Simulation summary

crystal & space group & theory & result \\
\hline
BeGeCl4 & Cmcm & r²SCAN+rVV10 & hole effective mass along [100] 0.41 m_0; m$_{h}$* along c 7.0 m_0; effective mass of holes in the b direction 7.6 m_0 \\
C$_{4}$H$_{14}$Cl$_{2}$N$_{2}$O$_{6}$Zn & C2/c & r²SCAN+rVV10 & effective mass of holes at 20° to the bc-plane normal 3.8 m_0 \\
Ag$_{2}$HgSiSe$_{3}$S & Cm & r²SCAN+rVV10 & effective mass of holes in the b direction 0.59 m_0; m$_{h}$* (14° from a) 0.70 m_0; hole effective mass m$_{h}$* at 14° from the (001) normal 3.1 m_0 \\
MgSO$_{4}$ (magnesium sulfate) & I4$_{1}$/amd & r²SCAN & in-plane (ab) hole effective mass 2.1 m_0; m$_{h}$* along c 9.2 m_0 \\
Sc2Se3 & P-3m1 & r²SCAN+rVV10 & in-plane (ab) hole effective mass 1.3 m_0; m$_{h}$* along c 0.42 m_0 \\
Cs3Ag2PdF9 & P-3m1 & r²SCAN & in-plane (ab) hole effective mass 0.79 m_0; m$_{h}$* along c 0.54 m_0 \\
BaCa$_{2}$PuCl$_{8}$ & P2/m & r²SCAN+rVV10 & effective mass of holes in the b direction 8.7 m_0 \\
NaLiNH & Pnma & r²SCAN & effective mass of holes in the b direction 0.76 m_0; m$_{h}$* along c 2.5 m_0 \\
Ag$_{2}$MnSnTe$_{4}$ & I$\bar{4}$2m & r²SCAN+rVV10 & in-plane (ab) hole effective mass 0.71 m_0; m$_{h}$* along c 0.76 m_0 \\
C$_{22}$H$_{30}$CdCl$_{2}$N$_{10}$O$_{6}$S$_{2}$ & P$\bar{1}$ & r²SCAN+rVV10 & hole effective mass along a direction 22° from [1$\bar{1}$1] 1.9 m_0; hole effective mass along a direction 19° from [011] 7.3 m_0 \\
Cs$_{3}$GdF$_{6}$ & I4/m & r²SCAN & in-plane (ab) hole effective mass 10 m_0; m$_{h}$* along c 7.3 m_0 \\
BaNdFe$_{2}$O$_{5}$ & P4/mmm & r²SCAN+U & in-plane (ab) hole effective mass 2.9 m_0; m$_{h}$* along c 0.98 m_0 \\
Cs2CuHgCl6 & I4/mmm & r²SCAN+rVV10 & in-plane (ab) hole effective mass 2.0 m_0; m$_{h}$* along c 3.2 m_0 \\
Rb2USb2Se6 & C2/m & r²SCAN+rVV10 & effective mass of holes in the b direction 3.8 m_0; m$_{h}$* (7° from a) 7.9 m_0 \\
Li$_{2}$PrDyO$_{2}$Se$_{2}$ & P4mm & r²SCAN & in-plane (ab) hole effective mass 0.62 m_0; m$_{h}$* along c 1.6 m_0 \\
Ba7H12Cl2 & P-6 & r²SCAN & in-plane (ab) hole effective mass 35 m_0; m$_{h}$* along c 1.3 m_0 \\
Cd$_{2}$PdCl$_{8}$ & C2/m & r²SCAN+rVV10 & hole effective mass along a direction 26° from [101] 3.5 m_0; effective mass of holes in the b direction 4.1 m_0; hole effective mass along a direction 13° from [10$\bar{1}$] 17 m_0 \\
RbNa$_{2}$Cd$_{2}$F$_{7}$ & I4/mmm & r²SCAN & in-plane (ab) hole effective mass 0.74 m_0 \\
Ag$_{3}$(AsF$_{6}$)F$_{2}$ & C222 & r²SCAN+rVV10 & hole effective mass along [100] 3.6 m_0; m$_{h}$* along c 8.8 m_0 \\
RbBiIF$_{3}$ & C2/m & r²SCAN & effective mass of holes in the b direction 0.37 m_0; hole effective mass along [100] 2.4 m_0 \\
C$_{17}$H$_{15}$N$_{2}$O$_{2}$ & Cc & r²SCAN+rVV10 & effective mass of holes in the b direction 7.3 m_0; m$_{h}$* along c 22 m_0 \\
Rb$_{3}$Ho(AsO$_{4}$)$_{2}$ & P$\bar{3}$m1 & r²SCAN & in-plane (ab) hole effective mass 9.7 m_0; m$_{h}$* along c 4.8 m_0 \\
Ca$_{5}$Ta$_{4}$O$_{15}$ & P$\bar{3}$m1 & r²SCAN & in-plane (ab) hole effective mass 1.7 m_0; m$_{h}$* along c 7.6 m_0 \\
K2PtICl3 & Amm2 & r²SCAN+rVV10 & hole effective mass along [100] 0.63 m_0; m$_{h}$* along c 22 m_0 \\
Rb$_{3}$SmTb$_{2}$Te$_{6}$ & C2/m & r²SCAN+rVV10 & hole effective mass along [100] 0.38 m_0; effective mass of holes in the b direction 0.38 m_0; m$_{h}$* (⊥ ab plane) 2.5 m_0 \\
Ca$_{3}$(AsO$_{4}$)$_{2}$ (calcium arsenate) & C2/m & r²SCAN & hole effective mass along a direction 26° from [101] 1.6 m_0; effective mass of holes in the b direction 6.8 m_0; hole effective mass along a direction 5° from [10$\bar{1}$] 19 m_0 \\
C$_{12}$H$_{10}$CdN$_{2}$O$_{8}$ & P2/c & r²SCAN+rVV10 & effective mass of holes in the b direction 3.7 m_0; m$_{h}$* along c 4.8 m_0 \\
Fe$_{2}$InO$_{4}$ & C2/m & HSE06 & hole eff. mass 8.5 m_0; effective mass of holes m$_{h}$ along the lowest-mass direction 3.8 m_0; density of states effective mass of holes 8.9 m_0; valence-band effective DOS at 300 K 6.7e+20 per cm³ \\
InAl$_{2}$Cl$_{8}$ & C2/m & r²SCAN+rVV10 & hole effective mass along a direction 6° from [10$\bar{1}$] 9.3 m_0; effective mass of holes in the b direction 11 m_0; hole effective mass m$_{h}$* at 30° from the (001) normal 41 m_0 \\
TiTaVO$_{6}$ & P4$_{2}$nm & r²SCAN+U & in-plane (ab) hole effective mass 8.6 m_0; m$_{h}$* along c 23 m_0 \\
ZrV$_{2}$Se$_{4}$ & Cm & r²SCAN & effective mass of holes at 4° to the bc-plane normal 2.6 m_0; effective mass of holes in the b direction 2.9 m_0; m$_{h}$* (4° from c) 4.0 m_0 \\
C13H12N4O2 & P21/m & r²SCAN+rVV10 & effective mass of holes in the b direction 2.7 m_0; effective mass of holes at 3° to the bc-plane normal 3.6 m_0; m$_{h}$* (3° from c) 24 m_0 \\